Calculated properties

Al8N5P3 (space group P3m1) (on the lattice of Ga8N5P3) was studied in HISS (remark: doubtful), where its theoretical energy gap equals 0.33 eV.
Within r2SCAN, Ti₂NbC₂Si (space group P6₃mc) is found to have a formation energy per atom of -0.88 eV atom⁻¹.
Mn₂PtPd (space group P4/mmm) was studied in HSE06 (remark: not the ground state), where its bulk elastic modulus equals 137 GPa.
Within PBEsol, Sc₃RuAg₂ (space group P4/mmm) is found to have an elastic stiffness constant C33 of 135.6 GPa, an elastic stiffness constant C44 of 49.10 GPa, a ν_VRH of 0.330, a longitudinal wave velocity of the polycrystalline aggregate of 4.856 km s⁻¹, a transverse wave speed cT in a polycrystalline solid of 2.447 km s⁻¹ and a Debye temperature (elastic) of 311.0 K.
WCoCuAl (space group P4mm) was studied in PET-OMat-S (machine-learned potential) (remark: without LO-TO splitting), where its highest Γ-point phonon frequency equals 352 cm^-1.
Within r2SCAN+rVV10, ordered Hf₀.₂Ti₀.₈S₂ (space group C2/m) (+0.8% biaxial strain in the (001) plane) is found to have a distance from S to its farthest first-shell neighbor of 2.527 Å and a strain along the (001) plane normal of -0.526 %.
Be2C3 (space group Pnnm) (+2.4% uniaxial strain along [010]) was studied in r2SCAN, where its unit-cell edge length a equals 4.727 Å, its b lattice parameter equals 5.608 Å, its unit cell dimension c equals 3.134 Å, its density ρ equals 2.161 g/cm³, its average nearest-neighbour interatomic distance equals 1.509 Å and its shortest Be–X distance (X in the first shell) equals 1.812 Å.
Within PBEsol+SOC, NbPd (space group P4/nmm) (remark: without LO-TO splitting) is found to have a highest Γ-point phonon frequency of 229 cm^-1.
MgHgTe2 (space group P-4m2) was studied in r2SCAN (remark: doubtful: two programs disagree under PBEsol), where its c-axis lattice thermal conductivity at 300 K equals 1.290 W/m-K.
InAl₃N₃P (space group Pm) was studied in PBEsol, where its minimum optical phonon frequency ω_min at the Γ point (imaginary modes negative) equals 102.8 cm^-1.
LaAg₄In (space group Cmmm) was studied in r2SCAN+SOC, where its formation energy per atom equals -0.27 eV atom⁻¹.
LuTaN₂ (space group P6₃/mmc) was studied in SevenNet-0 (machine-learned potential), where its formation energy per atom equals -1.55 eV atom⁻¹.
Within PET-OMat-S (machine-learned potential), CdSn₃Se₄ (space group P4/mmm) (remark: without LO-TO splitting) is found to have a highest Γ-point phonon frequency of 140 cm^-1.
Within PBEsol+D3, Cs₂CdSnCl₆ (space group Fm-3m) is found to have a formation energy per atom of -1.65 eV atom⁻¹.
PtAu₂Zn₃ (space group P4/mmm) was studied in HSE06, where its density of states within about 0.2 eV of the Fermi energy equals 0.226 states/eV per atom.
Au₂Cu₂SnSb (space group I4mm) (+1% biaxial strain in the (001) plane) was studied in MACE-MPA-0 (machine-learned potential), where its volume equals 19.2 Å3/atom.
Within HSE06, ZnCdOS (space group Cc) is found to have a volume of 17.7 Å3/atom.
Within PET-MAD-S 1.6 (machine-learned potential), Ca₂BeN₂ (space group I4/mmm) is found to have a lattice thermal conductivity (κxx + κyy + κzz)/3 at 300 K of 14.04 W/m-K, a lattice thermal conductivity perpendicular to the c axis at 300 K of 14.93 W/m-K, a c-axis lattice thermal conductivity at 300 K of 12.26 W/m-K and an average lattice thermal conductivity of the isotopically pure crystal at 300 K of 14.56 W/m-K.
Within PBEsol, CaZnO₂ (space group P3₁21) is found to have a theoretical direct gap Eg,dir of 2.426 eV.
silver metaphosphate (space group C2/m) was studied in HISS+SOC, where its theoretical energy gap equals 2.67 eV.
Within HSE06, LaAu₂Sn₂ (space group I4/mmm) is found to have a formation energy per atom of -0.64 eV atom⁻¹.
Hg₂Cd₄SeTe₅ (space group P3m1) was studied in MACE-MPA-0 (machine-learned potential), where its formation energy per atom equals -0.40 eV atom⁻¹.
Within r2SCAN, Mg₄Zn₃O₇ (space group I4/mmm) (-1.5% biaxial strain in the (001) plane) is found to have a strain along the (001) plane normal of 1.380 %.
Mo₃N₂ (space group R-3c) was studied in GAM, where its formation energy per atom equals 0.23 eV atom⁻¹.